| Compound | Functional | Shortest interatomic distance across the interface [Å] | Interfacial dipole [eV] |
|---|---|---|---|
| R-3m Ti8C5(0001) on Pmc21 AlGaN2(010) [wurtzite (10-10)] | r2SCAN+rVV10 | 2.03 | 0.653 |